Calculated properties

| compound | symmetry | case | method | remark | result |
|---|---|---|---|---|---|
| Ga2In2Se5Te | Cm, monoclinic | - | PET-MAD-S 1.6+D3(BJ) (machine-learned potential) | - | atomic volume 27 Å^3/atom |
| Ca6LaTe8 | I4/mmm, tetragonal | neutral interstitial H (H_i), simulation box of 30 atoms | TASK | - | density of states within about 0.4 eV of the Fermi energy 0.320 states/eV per atom |
| Pd3PtW2 | - | slab cut parallel to the (110) plane, ~9 Å thick, indexed on the ordered crystal's axes | HSE06 | - | density of states within about 0.2 eV of the Fermi energy 0.398 states/eV per atom |
| Ru3Sb2Ti2 | R3m, rhombohedral | - | PBEsol | - | atomic volume 17 Å^3/atom |
| O6RuSr3 | R-3, rhombohedral | neutral Sr vacancy (V_Sr), 40-atom cell, μi = μi(pure element) | PBEsol | - | formation energy 6.6 eV |
| Hf8C3N2 | C2/m | B substituting for C (site 2 of 2), 1 in 6 | HSE06 | doubtful: it includes the strain energy of another functional's geometry | energy of substitution 0.9 eV |
| Ti2Mo3S10 | Cm | - | rev-vdW-DF2 | - | density of states within about 0.4 eV of the Fermi energy 0.340 states/eV per atom |
| Al3As8Ga4In | Pm, monoclinic | Be incorporated on the Al sublattice (Be_Al) (site 1 of 3), sublattice concentration 1/6 | r2SCAN | - | cell length a 6.998 Å; length of lattice vector b 3.999 Å; c-axis lattice parameter 13.39 Å; mean distance between the dopant and its 4 nearest neighbours 2.290 Å; relative variation of the volume per atom -1.752 % |